Co2AlSi2 (P-3m1, No. 164), (10-10)-oriented surface, thickness t = 10.1 Å; DFT-r2SCAN; surface energy σ 2.48 J/m²